Calculated properties

3C-SiC in F-43m, Al on Si's site next to B on Si's site, in its lowest form at each charge by hybrid DFT (HSE06) (remark: not checked against measurements) -> transition level above valence band (0/-1) 0.50 eV, pressure coefficient of the transition level's height above the valence band (0/-1) -8 meV/GPa, pressure coefficient of the transition level's depth below the conduction band (0/-1) 6 meV/GPa
beta-Si3N4, phosphorus dopant on a silicon site next to a hafnium dopant on a silicon site (PSi–HfSi), minimum-energy configuration at every charge state by DFT (r2SCAN) (remark: its two charges lie on unlike sites or axes; not checked against measurements) -> transition level above valence band (-1/-3) 3.90 eV, pressure coefficient of the transition level's height above the valence band (-1/-3) 7 meV/GPa, pressure coefficient of the transition level's depth below the conduction band (-1/-3) 7 meV/GPa
Si2CN4 in Aea2, Ag on C's site by r²SCAN with HSE06 band edges + a polaron self-interaction correction (remark: less sure for a partly filled d or f shell; an unsure finite-size correction; the host's gap may be too narrow) -> transition level above valence band (-2/-3) 3.95 eV, transition level below conduction band (-2/-3) 1.83 eV
sinoite (Si2N2O), carbon dopant on a nitrogen site (CN), total magnetization (μB): 1 for q = 0, 0 for q = -1 by DD-r²SCAN -> transition level above valence band (0/-1) 3.65 eV, transition level below conduction band (0/-1) 4.40 eV
wurtzite ZnO in P6_3mc, #186, palladium dopant on a zinc site (PdZn), minimum-energy configuration at every charge state by DD-r²SCAN (remark: not checked against measurements) -> transition level above valence band (+1/0) 1.49 eV, pressure coefficient of the transition level's height above the valence band (+1/0) -10 meV/GPa, pressure coefficient of the transition level's depth below the conduction band (+1/0) 25 meV/GPa
YAG (Al5Y3O12) in Ia-3d, #230, cerium dopant on an yttrium site (CeY) by DD-RSH-CAM (remark: a charge may not be stable; less sure for a partly filled d or f shell; the carriers may be the host's own; the host's gap may be too wide; not checked against measurements) -> transition level above valence band (0/-1) 7.48 eV, transition level below conduction band (0/-1) 0.60 eV
P on Cl's site in free-standing monolayer BiOCl by r²SCAN+rVV10 with spin–orbit coupling (remark: a shallow level, mostly set by the cell's size; depends on the cell's size; one charge is never the lowest in HSE06 (negative U); such values missed their lab check) -> transition level above valence band (+2/+1) 3.01 eV, transition level below conduction band (+2/+1) -0.16 eV, transition level relative to the vacuum level (+2/+1) -4.73 eV
B-Ta2O5 in C2/c, interstitial Co by r²SCAN with HSE06 band edges (remark: a lower state may be missing; less sure for a partly filled d or f shell; an unsure finite-size correction; the carriers may be the host's own; a charge may not be stable; the host's gap is unsure) -> transition level above valence band (+5/+4) 0.42 eV, transition level below conduction band (+5/+4) 4.32 eV